DFT results

[ωB97M-V/SMD//B3LYP-D4 with no outer waters] aqueous [VOF2(H2O)3]⁺ ion, distorted octahedral, singlet: Wiberg index W_V–F = 0.80, V–oxo Wiberg bond index = 2.21, minimum vanadium–water Wiberg bond index = 0.18, WBI_max(V–OH₂) = 0.36